First-principles data

formula, case, functional, remark, thermochemical threshold energy at 0 K [eV]
neutral loss of CO on electron ionization of gaseous CoH(CO)3 (products: CoH(CO)2⁺ + CO + 2 e⁻), -, r²SCAN-D4//ωB97X-D3(BJ), not checked against measurements, 9.70
loss of F⁻ from SF2Cl on gas-phase electron attachment to leave neutral SFCl, -, ωB97M-V//ωB97X-D3(BJ), not checked against measurements, -1.24
the gas-phase dissociative electron attachment e⁻ + Sn(NCO)4 → Sn(NCO)3⁻ + NCO, -, B2GP-PLYP-D3(BJ)//ωB97X-D3(BJ), not checked against measurements, -0.77
the gas-phase dissociative electron attachment e⁻ + SnCl3(dmae) → SnCl2(dmae) + Cl⁻, dmae: 2-dimethylaminoethoxo, B2GP-PLYP-D3(BJ)//ωB97X-D3(BJ), not checked against measurements, 0.04
electron-impact ion-pair formation from gas-phase AlClI giving AlI⁺ and Cl⁻, -, PBE0-D3(BJ)//ωB97X-D3(BJ), not checked against measurements, 8.30
gas-phase dissociative ionization e⁻ + GaCl3(NHMe2) → GaCl3 + HNMe2⁺ + 2 e⁻, -, B2GP-PLYP-D3(BJ)//ωB97X-D3(BJ), not checked against measurements, 9.87
gas-phase dissociative ionization e⁻ + AlCl(NEtMe) → Al(NEtMe)⁺ + Cl + 2 e⁻, -, r²SCAN-D4//ωB97X-D3(BJ), not checked against measurements, 11.25
loss of Cl⁻ from GaCl2(OSiH3) on gas-phase electron attachment to leave neutral GaCl(OSiH3), -, PBE0-D3(BJ)//ωB97X-D3(BJ), not checked against measurements, 0.59
gas-phase dissociative ionization e⁻ + Ni(CO)(CNMe) → Ni(CO) + CNMe⁺ + 2 e⁻, CNMe: methyl isocyanide, r²SCAN-D4//ωB97X-D3(BJ), not checked against measurements, 13.41
the gas-phase dissociative electron attachment e⁻ + SiBr(OMe)2 → Si(OMe)2 + Br⁻, -, ωB97M-V//ωB97X-D3(BJ), not checked against measurements, -1.39
gas-phase ion-pair formation e⁻ + GaMe2(NHMe) → GaMe(NHMe)⁺ + CH3⁻ + e⁻, -, ωB97M-V//ωB97X-D3(BJ), not checked against measurements, 9.37
gas-phase ion-pair formation e⁻ + HNEtMe → NEtMe⁺ (rearranged) + H⁻ + e⁻, parent molecule: ethylmethylamine, ωB97M-V//ωB97X-D3(BJ), not checked against measurements, 8.34
production of OH⁻ plus ScO by dissociative attachment of a free electron to vapor-phase ScO(OH), -, ωB97M-V//ωB97X-D3(BJ), not checked against measurements, 3.08
production of OH⁻ plus SnCl3 by dissociative attachment of a free electron to vapor-phase SnCl3(OH), -, r²SCAN-D4//ωB97X-D3(BJ), not checked against measurements, 1.82
"dissociative attachment of a free electron to WCl2Br (gas phase, products WCl2⁻ and Br)", -, PBE0-D3(BJ)//ωB97X-D3(BJ), "not checked against measurements; includes a large, rough spin-orbit shift; a ground state's spin is unsure", 2.04
gas-phase dissociative ionization e⁻ + TeH(OEt) → TeH + OEt⁺ (rearranged) + 2 e⁻, -, CCSD(T)//ωB97X-D3(BJ), not checked against measurements, 8.41
gas-phase dissociative ionization e⁻ + GeH3(OtBu) → GeH3⁺ + OtBu + 2 e⁻, -, ωB97M-V//ωB97X-D3(BJ), not checked against measurements, 11.59
dissociative ionization of gas-phase ZnFBr by electron impact to give ZnBr⁺ + F + 2e⁻, -, B2GP-PLYP-D3(BJ)//ωB97X-D3(BJ), not checked against measurements, 13.76
dissociative electron attachment to gas-phase HfF(NH3) producing HfF⁻ and NH3, -, r²SCAN-D4//ωB97X-D3(BJ), not checked against measurements, 0.70
loss of Cl⁻ from WCl3(OH) on gas-phase electron attachment to leave neutral WCl2(OH), -, r²SCAN-D4//ωB97X-D3(BJ), not checked against measurements, 0.33
gas-phase dissociative ionization e⁻ + Sn(allyl)Cl3 → Sn(allyl)Cl2⁺ (rearranged) + Cl + 2 e⁻, -, PBE0-D3(BJ)//ωB97X-D3(BJ), not checked against measurements, 10.72
the gas-phase dissociative ionization e⁻ + InMe(NH2) → In(NH2) + CH3⁺ + 2 e⁻, -, r²SCAN-D4//ωB97X-D3(BJ), not checked against measurements, 10.91
electron-attachment-induced dissociation of gaseous WBr into W⁻ and a neutral bromine atom, -, CCSD(T)//ωB97X-D3(BJ), not checked against measurements, 2.43
gas-phase dissociative electron attachment e⁻ + Ir(CO)(PMe3) → Ir(PMe3)⁻ + CO, -, PBE0-D3(BJ)//ωB97X-D3(BJ), "not checked against measurements; includes a large, rough spin-orbit shift; a ground state's spin is unsure", 2.45